Calculated properties

r²SCAN run on SrRhSi (P4/nmm, #129), NM calculation finished: heat of formation = -0.85 eV atom⁻¹
r²SCAN run on Ba₃Ir₄Tl₄ (I4̄3m, #217) finished: heat of formation = -0.22 eV atom⁻¹
r²SCAN run on LiBe₄Al₃N₆ (P3̄m1, #164) finished: heat of formation = -1.24 eV atom⁻¹
vdW-DF3-opt2 run on Y₃ScO₄Br₄ (Amm2, #38) finished: heat of formation = -3.04 eV atom⁻¹